Simulation summary

r²SCAN+U shifted to the HSE06 gap predicts that perovskite CrSmO₃ (remark: 4f levels left out) has a lowest photon energy with direct absorption coefficient α_dir ≥ 1 μm⁻¹ of 4.68 eV, a computed absorption threshold measured from the band-gap energy of 0.28 eV, a lowest photon energy with direct absorption coefficient α_dir ≥ 10 μm⁻¹ of 5.26 eV, a coefficient of direct absorption for 589 nm light of 0.00 per μm and a photovoltaic efficiency limit of a 0.5 μm film from direct optical transitions of 0.0 %. r²SCAN+U shifted to the HSE06 gap predicts that ZnNiSnO₉P₂ (space group Pnma) has a lowest photon energy with direct absorption coefficient α_dir ≥ 1 μm⁻¹ of 5.73 eV, a computed absorption threshold measured from the band-gap energy of 1.43 eV, a lowest photon energy with direct absorption coefficient α_dir ≥ 10 μm⁻¹ of 6.31 eV, a coefficient of direct absorption for 589 nm light of 0.00 per μm and a photovoltaic efficiency limit of a 0.5 μm film from direct optical transitions of 0.0 %. r²SCAN+rVV10 shifted to the HSE06 gap gives C₉H₁₀O₄ (space group P1) a lowest photon energy with direct absorption coefficient α_dir ≥ 1 μm⁻¹ of 4.40 eV, a computed absorption threshold measured from the band-gap energy of 0.38 eV, a lowest photon energy with direct absorption coefficient α_dir ≥ 10 μm⁻¹ of 4.40 eV, a coefficient of direct absorption for 589 nm light of 0.00 per μm and a photovoltaic efficiency limit of a 0.5 μm film from direct optical transitions of 0.0 %. r²SCAN shifted to the HSE06 gap predicts that ScBeTlS₃ (space group Cmcm) has a lowest photon energy with direct absorption coefficient α_dir ≥ 1 μm⁻¹ of 2.95 eV, a computed absorption threshold measured from the band-gap energy of 0.29 eV, a lowest photon energy with direct absorption coefficient α_dir ≥ 10 μm⁻¹ of 3.36 eV, a coefficient of direct absorption for 589 nm light of 0.00 per μm and a photovoltaic efficiency limit of a 0.5 μm film from direct optical transitions of 5.1 %.